First-principles data

Compound & System & Functional & Remark & Result \\
\hline
acid hydrolysis of the Hf–N bond by aqueous H$_3$O⁺ in the HfF$_3$-NH$_2$ cluster model of an oxidized hafnium nitride surface & 1 M etchant, +3 explicit H2O, hydrolytic cleavage & PBE0-D3(BJ)/SMD//B3LYP-D4 & this method missed its lab check; the metal has fewer neighbors than in many solids, so may react far more easily than its film; the metal may hold too few waters; ωB97M-V's barriers on metals are below measured ones & maximum Gibbs energy rise from the reactants or any minimum to a later transition state at 25 °C 51.2 kJ mol⁻¹; log₁₀(k$_{TST}$/s⁻¹) per bond (25 °C, [etchant] = 1 M) 3.8 \\
gaseous PMe2(tBu) & name: (tert-butyl)dimethylphosphine & ωB97M-V without VV10//ωB97X-D3(BJ) & not checked against measurements & α$_{iso}$ (static, electronic) 15.5 Å^3 \\